First-principles data

| Formula | Space group | Theory | Result |
|---|---|---|---|
| monoclinic AgSn₂As₃ | Cc | DFT (PBEsol) | compression modulus 57 GPa |
| monoclinic MnB₃ | C2/m | DFT (PBEsol) | cell volume per atom 7.2 Å³ per atom |